Simulation summary

Compound; Symmetry; System; Functional; Remark; Result
Ag3 Al1 F6; C2/m, monoclinic; -; DFT (r2SCAN); -; magnetization M 0.00 μB per atom
full-Heusler Ru2VGe; -; -; DFT (r2SCAN); -; E_f -0.42 eV per atom
Cr1 Cu1 O4; P-1, triclinic; (001) surface plane; r2SCAN+U+rVV10; -; ionization potential 8.16 eV
Sr2Cd2P2Se; R-3m; -; DFT (r2SCAN); -; "ρ_calc 4.95 g/cm³; formation energy ΔEcp relative to the most competing phases 2 meV atom⁻¹; crystal binding energy relative to isolated atoms 3.36 eV per atom"
F3 H2 N1 Zn2; Pmmn, orthorhombic; -; hybrid DFT (HSE06); -; E_f -1.58 eV per atom
O8 Pb2 Ti1 Zr1; P2/c, monoclinic; (010) surface plane; r2SCAN+rVV10; about 0.3 eV more on a face of like energy; "ionisation potential from a semi-local functional 7.30 eV; electron affinity χ from a semilocal functional 5.02 eV"
luzonite-type InGa3P4; P-43m; Si on Ga's site; a hydrogen-like model (on r2SCAN's band mass); a hydrogen-like estimate; "min(ET − EV, EC − ET) for the deepest defect level in HSE06 0.02 eV; silicon donor binding energy below the conduction band edge with the HSE06 hybrid functional 0.02 eV"
K2 S3 Se1 Zn1 Zr1; P1, triclinic; -; hybrid DFT (HSE06); -; computed energy gap 3.75 eV